At the GGA-PBEsol level, HfZr2SnO8 (space group Amm2) shows a mean electron effective mass of 0.53 electron masses.

At the GGA-PBEsol level, Ti3SiO8 (space group C2/m) (remark: doubtful) shows a mean electron effective mass of 0.92 electron masses.

According to optB88-vdW, TiWO5 (space group Pm) (+1% biaxial strain in the (001) plane) (remark: doubtful) has a mean electron effective mass of 0.74 electron masses.

According to GGA-PBE, K2TaNbO6 (space group R3m) (-2.25% biaxial strain in the (0001) plane) has a mean electron effective mass of 0.47 electron masses.

At the GGA-PBE level, LiBiO3 (lithium bismuthate) (space group R-3) shows a mean electron effective mass of 0.37 electron masses.

According to GGA-PBEsol, a 2D slab of Ga4Se3S (-0.5% biaxial strain in its plane) has a mean electron effective mass of 0.22 electron masses.

According to PBE+D3(BJ), In5Ga3Se5S3 (space group Pm) has a mean electron effective mass of 0.11 electron masses.

At the revTPSS level, Sb2Se3 (antimony selenide) (space group Pnma) (+2% biaxial strain in the (100) plane) (remark: doubtful) shows a mean electron effective mass of 0.29 electron masses. Experiment gives unstrained Sb2Se3 (Pnma) an electron mass of 2.2 m_e.